thermal ALD of Rh on Rh(111) from Rh(Me-amd)(CO)2, then O3, doses: 10 Pa for 2 s then 100 Pa for 10 s, with 5 s purges, Me-amd: N,N'-dimethylacetamidinate by a mean-field microkinetic model on optB88-vdW//rev-vdW-DF2 (worse than guessing on published processes) (remark: this model missed its lab check; the model has no sink for the precursor's carbon, so any that stays limits growth; no growth of Rh, with solid RhO2 favoured; that may be false, as this functional puts deposition too far uphill) => net per-cycle Rh growth at 100 °C 0.014 atoms/nm², net per-cycle Rh growth at 200 °C 0.00 atoms/nm²